Simulation summary

| Compound | System | Theory | Remark | ΔE‡ relative to the adsorbed state [eV] |
|---|---|---|---|---|
| α-AlF3(01-12) at its fivefold site | ligand transfer F* + NbCl5 → Cl* + NbFCl4, which hands Cl to a top Al atom (originally bonded to 5 F), 1.92 nm² cell | HSE06-D3(BJ)//r2SCAN+rVV10 | r2SCAN+rVV10 missed its lab check on barriers; no saddle was found; the ligand ends on another atom | 1.79 |